compound	symmetry	system	functional	remark	result
CaSrSeTe	R3m	-	PBEsol+D3	-	lowest zone-center optical phonon frequency (negative if imaginary) 102.9 cm^-1
Li2TaNbO6	Imm2	-	GGA-PBEsol	-	lowest zone-center optical phonon frequency (negative if imaginary) -133.1 cm^-1; orientationally averaged electronic relative permittivity ε_r,∞ 4.718; orientationally averaged refractive index in the long-wavelength limit 2.172
InAl5Sb6	P3m1	-	GGA-PBEsol	-	lowest zone-center optical phonon frequency (negative if imaginary) 26.85 cm^-1; directionally averaged lattice thermal conductivity κ_L at 300 K 13.55 W/(m K); κ_L (⊥ c, 300 K) 16.03 W/(m K); mean phonon thermal conductivity κ_ph at 300 K, excluding phonon-isotope scattering 13.71 W/(m K)
beta-indium monoselenide	P63/mmc	+0.5% strain applied along the [11-20] axis	PET-OMAD-S+D3(BJ) (machine-learned potential)	-	lowest zone-center optical phonon frequency (negative if imaginary) 20.93 cm^-1
Ir5Pt3	P4/mmm	-	PET-MAD-S 1.6 (machine-learned potential)	-	lowest zone-center optical phonon frequency (negative if imaginary) 49.72 cm^-1
SrHfSe3 (strontium hafnium selenide)	P-1	using the BaHfSe3 cell parameters	GGA-PBEsol	doubtful: differences from other cells or methods may come from unequal k-meshes, smearings or other settings	lowest zone-center optical phonon frequency (negative if imaginary) -57.38 cm^-1
AuInTe4	C2/m	+1.5% biaxial strain in the (001) plane	r²SCAN	-	lowest zone-center optical phonon frequency (negative if imaginary) -32.10 cm^-1
Pb4CdS4Se	R3m	-	HSE06	-	lowest zone-center optical phonon frequency (negative if imaginary) 31.11 cm^-1
AlBiSe	P21/m	-	LDA	-	lowest zone-center optical phonon frequency (negative if imaginary) 48.71 cm^-1
In2Al3N5	R3m	+2% biaxial strain in the (0001) plane, other dimensions held	GGA-PBEsol	-	lowest zone-center optical phonon frequency (negative if imaginary) 63.30 cm^-1
In2Ga4AlN7	Imm2	-	r²SCAN	-	lowest zone-center optical phonon frequency (negative if imaginary) 77.39 cm^-1
ScRhZn4	F-43m	+2.4% strain applied along the [001] axis	r²SCAN	-	lowest zone-center optical phonon frequency (negative if imaginary) 93.43 cm^-1
CdHgTe2	P-4m2	under 8 GPa pressure	r²SCAN	-	lowest zone-center optical phonon frequency (negative if imaginary) -26.52 cm^-1
TaMo7	P4/mmm	-	MACE-MPA-0 (machine-learned potential)	-	lowest zone-center optical phonon frequency (negative if imaginary) 130.8 cm^-1
RbCdSbBr3Cl3	P1	-	GGA-PBEsol	-	lowest zone-center optical phonon frequency (negative if imaginary) 24.63 cm^-1
NiSiO3 (nickel metasilicate)	R-3	-1.5% strain applied along the [0001] axis	r²SCAN	-	lowest zone-center optical phonon frequency (negative if imaginary) 212.7 cm^-1
SrAlInSnO6	R3	+1% biaxial strain in the (11-20) plane	GGA-PBEsol	-	lowest zone-center optical phonon frequency (negative if imaginary) 98.02 cm^-1; orientationally averaged electronic relative permittivity ε_r,∞ 3.484; orientationally averaged refractive index in the long-wavelength limit 1.867
CsRbNa2Ti2O6	Amm2	+3.6% strain along [100], no Poisson relaxation	GGA-PBEsol	-	lowest zone-center optical phonon frequency (negative if imaginary) 38.11 cm^-1; orientationally averaged electronic relative permittivity ε_r,∞ 3.535; orientationally averaged refractive index in the long-wavelength limit 1.880
Co2Si (dicobalt silicide)	P-62m	-	GGA-PBEsol	-	lowest zone-center optical phonon frequency (negative if imaginary) 109.7 cm^-1
NbFe4	I4/mmm	-	r²SCAN	-	lowest zone-center optical phonon frequency (negative if imaginary) 132.4 cm^-1
HfAg3S4	P-43m	-	vdW-DF2	-	lowest zone-center optical phonon frequency (negative if imaginary) 16.28 cm^-1
Cs2MgPbSe4	I-42m	-	r²SCAN	-	lowest zone-center optical phonon frequency (negative if imaginary) 45.47 cm^-1
Sr2PtO4	Cmmm	-	r²SCAN	-	lowest zone-center optical phonon frequency (negative if imaginary) 87.56 cm^-1; orientationally averaged electronic relative permittivity ε_r,∞ 4.047; orientationally averaged refractive index in the long-wavelength limit 2.012
Cu2GeSTeSe	P21	-	r²SCAN	-	lowest zone-center optical phonon frequency (negative if imaginary) 48.76 cm^-1